Calculated properties

With rVV10, we obtain for C$_2$H$_{12}$Ga$_2$N$_2$ [P2$_1$/c] an electron band mass of 1.00 m_e. With optPBE-vdW, we obtain for TaFeGa$_5$ [P4/mmm] (-1.5% biaxial strain in the (001) plane) a calculated bandgap of 0.00 eV.